Ga2Pd3Sc [#194] / r²SCAN / reflectance at 450 nm 44 % / reflectance at 550 nm 36 % / reflectance at 633 nm 51 % / reflectance at 650 nm 56 %
Fe2MgB4 [#71] / r²SCAN / reflectance at 450 nm 47 % / reflectance at 550 nm 52 % / reflectance at 633 nm 56 % / reflectance at 650 nm 56 %